GGA-PBEsol gives the ordered Hf0.25Ti0.75As0.5P0.5(11-20) surface (space group P3m1, No. 156) (5.3 Å slab) a work function of 4.30 eV.

rMS-RPBEl gives the LaCuCoP2(100) surface (space group I-4m2, No. 119) (3.9 Å slab) a work function of 3.84 eV.

HSE gives a free-standing 2D crystal of PtSnNb2S8 (space group Pm, No. 6) (1-layer) a work function of 6.00 eV.

GGA-PBEsol predicts that the Po(10-10) surface (space group R-3m, No. 166) (6.9 Å slab) has a work function of 4.56 eV.

GGA-PBEsol predicts that the AgCu3(110) surface (space group Imma, No. 74) (7.9 Å slab) has a work function of 4.49 eV.

WC gives the Ag3Sn(0001) surface (space group P63/mmc, No. 194) (7.1 Å slab) (remark: doubtful: the k-mesh, or the interpolation on it, may be too coarse) a work function of 4.45 eV.

r²SCAN gives the ordered Mn2Ga0.5Al2.5(100) surface (space group C2/m, No. 12) (11.8 Å slab) a work function of 4.57 eV.

HSE predicts that the Rh2Pt7(10-10) surface (space group P-31m, No. 162) (12.4 Å slab) has a work function of 5.07 eV.